Computed values

transition-state theory on HSE06-D3(BJ)//r²SCAN+rVV10 predicts that the reaction C2H5S2* → C2H4S + S* + H* at a full inhibitor layer of 1,2-ethanedithiol (bound by ethanedithiol + OH* → C2H5S2* + H2O; 3.3 per nm²) on amorphous HfO2 with 6.7 OH per nm² (1.19 nm² cell) (remark: r2SCAN+rVV10 missed its lab check on layers' densities and losses; one patch of a glass that a learned potential made; the loss may only thin the layer; with estimated vibrations) has a log10 of the net rate per site in s⁻¹, ignoring competing reactions (150 °C) of -12.3, a log10 of the net rate per site in s⁻¹, ignoring competing reactions (250 °C) of -7.3, a log10 of the net rate per site in s⁻¹, ignoring competing reactions (350 °C) of -3.9 and a log10 of the net rate per site in s⁻¹, ignoring competing reactions (450 °C) of -1.5.